Simulation summary

| Crystal | Symmetry | Theory | Theoretical Eg [eV] | experiment |
|---|---|---|---|---|
| SrCu2GeS4 | I-42m | GGA-PBEsol | 0.75 | SrCu2GeS4 (trigonal): band gap 2.8 eV |
| AuI₄Li₃ | Amm2, no. 38 | r2SCAN+SOC | 1.88 | - |